DFT results

Si–O bond breaking by OH⁻ in aqueous solution for Si(CH2NH2)(OH)2–OSiH3, a cluster model of a low-k dielectric film or silane monolayer, with 3 extra explicit water molecules and 1 M etchant, via an associative route
functional: ωB97M-V/SMD//B3LYP-D4
remark: this method missed its lab check
common logarithm of the per-bond second-order rate constant k2 in L mol⁻¹ s⁻¹ (Eyring theory, 25 °C, infinite dilution): 5.4